Compound  System  Method  Remark  Quadrupole coupling C_Q of ¹⁷O [MHz]
a-In-Ga-O (cation ratio In:Ga = 1:1)  O atom (bonded to 3 In and 1 Ga; 3.20 Å from the defect) at interstitial H (charge +1; as a hydroxyl; nearest metals Ga at 2.4 Å, Ga at 2.5 Å, In at 2.6 Å, In at 2.6 Å and In at 2.7 Å)  LAK on r²SCAN geometries  such values missed their lab check; a learned potential made the glass  -3.12
a-InGaZnO4 obtained at a quenching rate of 3 K ps⁻¹  O atom (bonded to 2 In and 2 Zn; to 1 In and 3 Zn without the defect; 2.34 Å from the defect) at an O vacancy (charge +2; the missing O was bonded to 2 In and 2 Zn; nearest metals Zn at 2.1 Å, In at 2.2 Å, In at 2.3 Å, Zn at 2.5 Å and Ga at 2.7 Å)  HSE06 on r²SCAN geometries  such values missed their lab check; a learned potential made the glass; includes a lasting rearrangement of the glass  2.06